DFT results

formula & symmetry & case & theory & remark & substitution energy [eV] \\
\hline
monoclinic Ge$_2$Sb$_2$Te$_5$ & Cm & Al$_{Ge}$ (site 2 of 2), substituted fraction x = 1/8 & rev-vdW-DF2 & doubtful: it includes the strain energy of another functional's geometry & -0.45 \\